First-principles data

r²SCAN+D3(BJ) predicts that C4Cl3CoO4Ge (R3) (at 1.5 GPa) has a mean atomic volume of 17.2 Å^3/atom.
r²SCAN+rVV10 gives Fe<sub>2</sub>B (I4/mcm) (biaxial ε<sub>∥</sub> = -2.4%, (001) plane) (remark: doubtful) a strain energy of 15.51 meV/atom and a ⟨σ<sub>∥</sub>⟩ (tension positive) of -12.21 GPa.
DFT (r2SCAN) gives HfAgF<sub>6</sub> (P4/mmm) (P4/mmm configuration, 33% heteroatomic pairs) an electronic DOS in a window of about ±0.4 eV centered on the Fermi energy of 0.125 states/eV per atom.
DFT (r2SCAN) predicts that Cu<sub>4</sub>Ag<sub>2</sub>PdIn<sub>3</sub>Sn<sub>2</sub> (Pm) (+1% uniaxial deformation along [001]) has an a-axis length of 7.591 angstrom, a lattice constant b of 4.344 angstrom, a cell length c of 14.42 angstrom, a mass per unit volume of 8.225 g/cc, a mean nearest-neighbour (NN) spacing of 2.595 angstrom and a shortest Sn–neighbor distance in the first coordination shell of 2.549 angstrom.
GW (G0W0 from PBE) gives GaBN<sub>2</sub> (Aem2) a calculated minimum vertical band gap of 4.570 eV.
MS-PBEl predicts that Pt<sub>7</sub>Ni<sub>2</sub> (P-31m) (AFM stacking of FM (11-20) layers) has an electronic DOS in a window of about ±0.4 eV centered on the Fermi energy of 0.886 states/eV per atom and a highest spin magnetic moment among all atomic sites of 1.203 μB.
MACE-MPA-0 (machine-learned potential) predicts that ordered In<sub>0.5</sub>Al<sub>0.5</sub>BN<sub>2</sub> (I-42m) has a Voigt–Reuss–Hill shear modulus of 109.8 GPa, an E<sub>VRH</sub> of 283.3 GPa, a C<sub>11</sub> of 307.2 GPa, a C<sub>12</sub> of 163.8 GPa, a C<sub>13</sub> of 177.2 GPa and a C<sub>33</sub> of 389.4 GPa.
DFT-PBEsol predicts that RhAu<sub>8</sub> (I4/mmm) (-3% uniaxial deformation along [001]) has a mean atomic volume of 16.6 Å^3/atom.
PET-OMat-S (machine-learned potential) predicts that Ta<sub>4</sub>Pd (I4/m) has a K<sub>0</sub> of 193 GPa.
rMS-RPBEl gives Nb<sub>6</sub>ON<sub>5</sub> (I4/mmm) an electronic DOS in a window of about ±0.4 eV centered on the Fermi energy of 0.576 states/eV per atom.
GW (G0W0 from HSE06) predicts that InGa5BP7 (R3m) has a calculated bandgap of 0.99 eV.
DFT (r2SCAN) gives Na2CuSnCl6 (R3) (at 2 GPa) an a-axis length of 6.631 angstrom, a cell length c of 17.78 angstrom, a mass per unit volume of 3.244 g/cc, a mean nearest-neighbour (NN) spacing of 2.518 angstrom, a shortest Cu–neighbor distance in the first coordination shell of 2.426 angstrom and a largest Cu–ligand distance in the first coordination shell of 2.482 angstrom.